Simulation summary

MnP-type ruthenium monophosphide, spin-paired calculation by r2SCAN => volume 13.4 Å³/atom
ordered MgSn0.25Ge2.75Se6 [P312] by r²SCAN+rVV10 => volume 24.1 Å³/atom
TiVN2 [R-3m], spin-paired calculation by r2SCAN => volume 9.0 Å³/atom
Li7Ta11N16 [P2/m] by r2SCAN => volume 9.8 Å³/atom
Hf3Sn2C2 [R-3m] by r2SCAN => volume 18.3 Å³/atom
Ag5Nb8O24 [P2/m] by r2SCAN => volume 15.3 Å³/atom
Li4Ca3Si2N6 [C2/m] by r2SCAN => volume 11.2 Å³/atom
CaDy2O4 [Fd-3m] by r²SCAN+rVV10 => volume 15.7 Å³/atom